Computed values

Crystal  Space group  Case  Functional  Remark  Activation energy of diffusion at a fixed vacancy concentration [eV]
AlNi  Pm-3m, cubic  Os diffusing by the vacancy mechanism, Ni-site substitutional–vacancy pair, vacancy also on the Ni site  RPBE on r2SCAN geometries  the same calculation in r2SCAN missed its lab check  3.48
TiSi  Pnma  Y migration by the vacancy mechanism, on Ti's site, paired with a vacancy of Ti, axes b < c < a  RPBE on r2SCAN geometries  the same calculation in r2SCAN missed its lab check  3.03
Ni2Si  Pnma, orthorhombic  Pt diffusing by the vacancy mechanism, Ni sublattice, paired with V_Ni, lattice parameters b < a < c  RPBE on r2SCAN geometries  the same calculation in r2SCAN missed its lab check  0.99
NbN  P-6m2, hexagonal  Ir diffusing by the vacancy mechanism, Nb-site substitutional–vacancy pair, vacancy also on the Nb site  RPBE on r2SCAN geometries  the same calculation in r2SCAN missed its lab check  1.83